rev-vdW-DF2 run on Cl on As's site in free-standing monolayer arsenene (buckled honeycomb) finished: most stable charge with Fermi level in mid gap = 0.00 e
one-shot HSE06 on r2SCAN+rVV10 orbitals and geometries run on free-standing ZrO2 slab (parent phase: monoclinic P21/c, orientation: (111), cation layers: 5), at +3% biaxial strain, bare (remark: not checked against measurements) finished: surface energy (mean of both faces, relative to the equally strained crystal) = 1.33 J/m2, energy relative to the bulk monoclinic (P21/c) phase without strain = 491.3 meV per cation, energy of the equally strained crystal that it was cut from relative to the bulk monoclinic (P21/c) phase without strain = 54.6 meV per cation
one-shot HSE06 on r2SCAN+rVV10 orbitals and geometries run on free-standing HfO2 slab (parent phase: monoclinic P21/c, orientation: (110), cation layers: 8), with 4 H2O taken up on each face per 38 Å² cell (remark: not checked against measurements; some molecules are loosely bound and turn easily; sensitive to the arrangement of H; the k-mesh can miss a band edge) finished: ionisation energy (mean of both faces) = 7.46 eV, electron affinity (mean of both faces) = 1.50 eV, calculated band gap (counting any surface states) = 5.97 eV
CCSD(T)//ωB97X-D3(BJ) run on gas-phase reaction e + SI → S⁺ + I + 2e (remark: not checked against measurements) finished: thermochemical threshold energy at 0 K = 12.35 eV